1. 4H-SiC, vanadium at the Si position complexed with a C interstitial, 4H polytype, charge +2, spin 1/2, on the quasi-cubic site of Si, about Cs symmetry, nucleus: C with 3 Si at 1.86 to 1.91 Å and 1 V at 1.89 Å, 1.89 Å from the atom with the most spin, mean of 2 alike: hybrid DFT (HSE06) smallest-magnitude principal component of the carbon-13 HFC tensor 2.71 MHz, ¹³C hyperfine principal value A_2 (intermediate in magnitude) -11.0 MHz, principal ¹³C hyperfine coupling constant of largest magnitude -12.8 MHz, core spin-polarisation contribution to the ¹³C Fermi contact term -1.79 MHz
2. cubic diamond (C), Mg on a lattice site complexed with a C interstitial, charge -1, spin 1/2, about Cs symmetry, nucleus: C with 3 C at 1.34 to 1.41 Å, part of the defect and with the most spin: hybrid DFT (HSE06) smallest-magnitude principal component of the carbon-13 HFC tensor 5.67 MHz, ¹³C hyperfine principal value A_2 (intermediate in magnitude) 7.69 MHz, principal ¹³C hyperfine coupling constant of largest magnitude 246 MHz, core spin-polarisation contribution to the ¹³C Fermi contact term -95.0 MHz